DFT results

free pair of neutral bismuth atoms, lowest electronic state found, head-on collision, vs. center-of-mass energy | scalar-relativistic Hartree-Fock (remark: not checked against measurements; lacks spin-orbit coupling, which matters here) | distance of closest approach r_0 at E = 1 eV: 2.398 Å | distance of closest approach r_0 at E = 3 eV: 2.208 Å | distance of closest approach r_0 at E = 10 eV: 1.944 Å | distance of closest approach r_0 at E = 30 eV: 1.673 Å | distance of closest approach r_0 at E = 100 eV: 1.368 Å | distance of closest approach r_0 at E = 300 eV: 1.106 Å
pair of neutral B and Tc atoms in vacuum, lowest electronic state found, head-on collision, vs. center-of-mass energy | scalar-relativistic r2SCAN (remark: not checked against measurements) | distance of closest approach r_0 at E = 300 eV: 0.578 Å | distance of closest approach r_0 at E = 1000 eV: 0.3797 Å | distance of closest approach r_0 at E = 3000 eV: 0.2383 Å
free pair of neutral silver atoms, lowest electronic state found, head-on collision, vs. center-of-mass energy | scalar-relativistic Hartree-Fock (remark: not checked against measurements) | distance of closest approach r_0 at E = 1000 eV: 0.706 Å | distance of closest approach r_0 at E = 3000 eV: 0.509 Å
pair of neutral Mn and Cu atoms in vacuum, lowest electronic state found, head-on collision, vs. center-of-mass energy | scalar-relativistic CCSD(T) (remark: not checked against measurements) | distance of closest approach r_0 at E = 1 eV: 1.832 Å | distance of closest approach r_0 at E = 3 eV: 1.685 Å | distance of closest approach r_0 at E = 10 eV: 1.454 Å | distance of closest approach r_0 at E = 30 eV: 1.211 Å | distance of closest approach r_0 at E = 300 eV: 0.724 Å | distance of closest approach r_0 at E = 3000 eV: 0.3698 Å
pair of neutral P and Sr atoms in vacuum, lowest electronic state found, head-on collision, vs. center-of-mass energy | scalar-relativistic LDA (remark: not checked against measurements) | distance of closest approach r_0 at E = 1000 eV: 0.522 Å | distance of closest approach r_0 at E = 3000 eV: 0.3453 Å
pair of neutral Sr and Bi atoms in vacuum, lowest electronic state found, head-on collision, vs. center-of-mass energy | scalar-relativistic MP2 (remark: not checked against measurements; lacks spin-orbit coupling, which matters here; less sure, as one determinant describes the pair poorly) | distance of closest approach r_0 at E = 1 eV: 2.499 Å
pair of neutral P and Ag atoms in vacuum, lowest electronic state found, head-on collision, vs. center-of-mass energy | scalar-relativistic r2SCAN (remark: not checked against measurements) | distance of closest approach r_0 at E = 1 eV: 1.774 Å | distance of closest approach r_0 at E = 3 eV: 1.675 Å | distance of closest approach r_0 at E = 10 eV: 1.488 Å | distance of closest approach r_0 at E = 30 eV: 1.264 Å | distance of closest approach r_0 at E = 100 eV: 1.008 Å | distance of closest approach r_0 at E = 300 eV: 0.788 Å
pair of neutral Be and La atoms in vacuum, lowest electronic state found, head-on collision, vs. center-of-mass energy | scalar-relativistic LDA (remark: not checked against measurements) | distance of closest approach r_0 at E = 1000 eV: 0.3824 Å | distance of closest approach r_0 at E = 3000 eV: 0.2386 Å
pair of neutral Ge and Pt atoms in vacuum, lowest electronic state found, head-on collision, vs. center-of-mass energy | scalar-relativistic ωB97M-V (remark: not checked against measurements; lacks spin-orbit coupling, which matters here) | distance of closest approach r_0 at E = 1 eV: 1.714 Å | distance of closest approach r_0 at E = 3 eV: 1.664 Å | distance of closest approach r_0 at E = 10 eV: 1.546 Å | distance of closest approach r_0 at E = 30 eV: 1.375 Å | distance of closest approach r_0 at E = 100 eV: 1.141 Å | distance of closest approach r_0 at E = 300 eV: 0.908 Å
an isolated pair of neutral O and Mn atoms, lowest electronic state found, head-on collision, by centre-of-mass energy | scalar-relativistic Hartree-Fock (remark: not checked against measurements) | distance of closest approach r_0 at E = 3 eV: 1.363 Å | distance of closest approach r_0 at E = 10 eV: 1.185 Å | distance of closest approach r_0 at E = 30 eV: 0.973 Å | distance of closest approach r_0 at E = 100 eV: 0.732 Å | distance of closest approach r_0 at E = 300 eV: 0.553 Å | distance of closest approach r_0 at E = 1000 eV: 0.3728 Å
pair of neutral Sr and La atoms in vacuum, lowest electronic state found, head-on collision, vs. center-of-mass energy | scalar-relativistic CCSD(T) (remark: not checked against measurements) | distance of closest approach r_0 at E = 10 eV: 1.948 Å | distance of closest approach r_0 at E = 30 eV: 1.626 Å | distance of closest approach r_0 at E = 100 eV: 1.277 Å | distance of closest approach r_0 at E = 300 eV: 0.976 Å | distance of closest approach r_0 at E = 1000 eV: 0.704 Å
an isolated pair of neutral P and Fe atoms, lowest electronic state found, head-on collision, by centre-of-mass energy | scalar-relativistic LDA (remark: not checked against measurements) | distance of closest approach r_0 at E = 1000 eV: 0.4584 Å | distance of closest approach r_0 at E = 3000 eV: 0.3042 Å
pair of neutral H and Ru atoms in vacuum, lowest electronic state found, head-on collision, vs. center-of-mass energy | scalar-relativistic PBE0 (remark: not checked against measurements) | distance of closest approach r_0 at E = 1 eV: 1.111 Å | distance of closest approach r_0 at E = 3 eV: 1.037 Å | distance of closest approach r_0 at E = 10 eV: 0.891 Å | distance of closest approach r_0 at E = 30 eV: 0.713 Å | distance of closest approach r_0 at E = 100 eV: 0.512 Å | distance of closest approach r_0 at E = 300 eV: 0.3423 Å
pair of neutral Hf and Re atoms in vacuum, lowest electronic state found, head-on collision, vs. center-of-mass energy | scalar-relativistic PBE0 (remark: not checked against measurements; lacks spin-orbit coupling, which matters here) | distance of closest approach r_0 at E = 1 eV: 1.767 Å | distance of closest approach r_0 at E = 3 eV: 1.701 Å | distance of closest approach r_0 at E = 10 eV: 1.569 Å | distance of closest approach r_0 at E = 30 eV: 1.402 Å | distance of closest approach r_0 at E = 100 eV: 1.183 Å
an isolated pair of neutral Mn and Br atoms, lowest electronic state found, head-on collision, by centre-of-mass energy | scalar-relativistic r2SCAN (remark: not checked against measurements) | distance of closest approach r_0 at E = 1000 eV: 0.560 Å | distance of closest approach r_0 at E = 3000 eV: 0.3899 Å
an isolated pair of neutral Ga and As atoms, lowest electronic state found, head-on collision, by centre-of-mass energy | scalar-relativistic ωB97M-V (remark: not checked against measurements) | distance of closest approach r_0 at E = 1000 eV: 0.581 Å | distance of closest approach r_0 at E = 3000 eV: 0.4047 Å
an isolated pair of neutral Xe and Ir atoms, lowest electronic state found, head-on collision, by centre-of-mass energy | scalar-relativistic Hartree-Fock (remark: not checked against measurements; lacks spin-orbit coupling, which matters here) | distance of closest approach r_0 at E = 1 eV: 2.632 Å | distance of closest approach r_0 at E = 3 eV: 2.234 Å | distance of closest approach r_0 at E = 10 eV: 1.865 Å | distance of closest approach r_0 at E = 30 eV: 1.586 Å | distance of closest approach r_0 at E = 100 eV: 1.290 Å
pair of neutral Ga and W atoms in vacuum, lowest electronic state found, head-on collision, vs. center-of-mass energy | scalar-relativistic LDA (remark: not checked against measurements; lacks spin-orbit coupling, which matters here) | distance of closest approach r_0 at E = 1 eV: 1.880 Å | distance of closest approach r_0 at E = 3 eV: 1.784 Å | distance of closest approach r_0 at E = 10 eV: 1.591 Å | distance of closest approach r_0 at E = 30 eV: 1.369 Å | distance of closest approach r_0 at E = 100 eV: 1.109 Å
pair of neutral Be and Zn atoms in vacuum, lowest electronic state found, head-on collision, vs. center-of-mass energy | scalar-relativistic Hartree-Fock (remark: not checked against measurements) | distance of closest approach r_0 at E = 1000 eV: 0.2981 Å | distance of closest approach r_0 at E = 3000 eV: 0.1813 Å
an isolated pair of neutral Be and Al atoms, lowest electronic state found, head-on collision, by centre-of-mass energy | scalar-relativistic PBE0 (remark: not checked against measurements) | distance of closest approach r_0 at E = 1 eV: 1.756 Å | distance of closest approach r_0 at E = 3 eV: 1.552 Å | distance of closest approach r_0 at E = 10 eV: 1.251 Å | distance of closest approach r_0 at E = 30 eV: 0.908 Å | distance of closest approach r_0 at E = 100 eV: 0.614 Å | distance of closest approach r_0 at E = 300 eV: 0.4151 Å
pair of neutral N and Ba atoms in vacuum, lowest electronic state found, head-on collision, vs. center-of-mass energy | scalar-relativistic CCSD(T) (remark: not checked against measurements) | distance of closest approach r_0 at E = 1000 eV: 0.4605 Å
pair of neutral K and Cd atoms in vacuum, lowest electronic state found, head-on collision, vs. center-of-mass energy | scalar-relativistic r2SCAN (remark: not checked against measurements) | distance of closest approach r_0 at E = 1000 eV: 0.591 Å | distance of closest approach r_0 at E = 3000 eV: 0.4005 Å
pair of neutral P and Ir atoms in vacuum, lowest electronic state found, head-on collision, vs. center-of-mass energy | scalar-relativistic Hartree-Fock (remark: not checked against measurements; lacks spin-orbit coupling, which matters here) | distance of closest approach r_0 at E = 1 eV: 1.822 Å | distance of closest approach r_0 at E = 3 eV: 1.695 Å | distance of closest approach r_0 at E = 10 eV: 1.502 Å | distance of closest approach r_0 at E = 30 eV: 1.298 Å | distance of closest approach r_0 at E = 100 eV: 1.048 Å | distance of closest approach r_0 at E = 300 eV: 0.818 Å
pair of neutral Be and Co atoms in vacuum, lowest electronic state found, head-on collision, vs. center-of-mass energy | scalar-relativistic MP2 (remark: not checked against measurements; less sure, as one determinant describes the pair poorly; far from CCSD(T), as second order isn't enough) | distance of closest approach r_0 at E = 1 eV: 1.430 Å
pair of neutral C and Pt atoms in vacuum, lowest electronic state found, head-on collision, vs. center-of-mass energy | scalar-relativistic r2SCAN (remark: not checked against measurements; lacks spin-orbit coupling, which matters here) | distance of closest approach r_0 at E = 1 eV: 1.281 Å | distance of closest approach r_0 at E = 3 eV: 1.249 Å | distance of closest approach r_0 at E = 10 eV: 1.166 Å | distance of closest approach r_0 at E = 30 eV: 1.032 Å | distance of closest approach r_0 at E = 100 eV: 0.840 Å
pair of neutral Fe and Sn atoms in vacuum, lowest electronic state found, head-on collision, vs. center-of-mass energy | scalar-relativistic ωB97M-V (remark: not checked against measurements) | distance of closest approach r_0 at E = 1 eV: 1.959 Å | distance of closest approach r_0 at E = 3 eV: 1.839 Å | distance of closest approach r_0 at E = 10 eV: 1.629 Å | distance of closest approach r_0 at E = 30 eV: 1.385 Å | distance of closest approach r_0 at E = 100 eV: 1.106 Å | distance of closest approach r_0 at E = 300 eV: 0.852 Å
pair of neutral Fe and Bi atoms in vacuum, lowest electronic state found, head-on collision, vs. center-of-mass energy | scalar-relativistic CCSD(T) (remark: not checked against measurements; lacks spin-orbit coupling, which matters here; less sure, as one determinant describes the pair poorly) | distance of closest approach r_0 at E = 30 eV: 1.447 Å
an isolated pair of neutral C and K atoms, lowest electronic state found, head-on collision, by centre-of-mass energy | scalar-relativistic r2SCAN (remark: not checked against measurements) | distance of closest approach r_0 at E = 1000 eV: 0.3174 Å | distance of closest approach r_0 at E = 3000 eV: 0.1883 Å
free pair of neutral indium atoms, lowest electronic state found, head-on collision, vs. center-of-mass energy | scalar-relativistic MP2 (remark: not checked against measurements) | distance of closest approach r_0 at E = 1 eV: 2.117 Å | distance of closest approach r_0 at E = 3 eV: 1.980 Å | distance of closest approach r_0 at E = 10 eV: 1.753 Å | distance of closest approach r_0 at E = 30 eV: 1.508 Å | distance of closest approach r_0 at E = 100 eV: 1.235 Å | distance of closest approach r_0 at E = 300 eV: 0.982 Å
pair of neutral Al and S atoms in vacuum, lowest electronic state found, head-on collision, vs. center-of-mass energy | scalar-relativistic Hartree-Fock (remark: not checked against measurements) | distance of closest approach r_0 at E = 1000 eV: 0.4045 Å | distance of closest approach r_0 at E = 3000 eV: 0.244 Å
pair of neutral Si and Au atoms in vacuum, lowest electronic state found, head-on collision, vs. center-of-mass energy | scalar-relativistic r2SCAN (remark: not checked against measurements) | distance of closest approach r_0 at E = 1000 eV: 0.578 Å | distance of closest approach r_0 at E = 3000 eV: 0.4043 Å
pair of neutral V and La atoms in vacuum, lowest electronic state found, head-on collision, vs. center-of-mass energy | scalar-relativistic MP2 (remark: not checked against measurements; far from CCSD(T), as second order isn't enough) | distance of closest approach r_0 at E = 10 eV: 1.519 Å | distance of closest approach r_0 at E = 30 eV: 1.340 Å